DFT results

At the transition-state theory on optB88-vdW//r2SCAN+rVV10 level, the reaction C3H9Si* + H2O → C3H10OSi + H* at a full inhibitor layer of hexamethyldisilazane (bound by SiMe3(NHSiMe3) + H* → SiC3H9* + SiC3H11N; 2.5 per nm²) on a-HfO₂ with an OH site density of 6.7 sites/nm² (10 Pa gas pressure, 1.19 nm² cell) (remark: r2SCAN+rVV10 missed its lab check on layers' densities and losses; one patch of a glass that a learned potential made; with estimated vibrations) shows a log10(k/s⁻¹) from the adsorbed state at 250 °C of -7.5.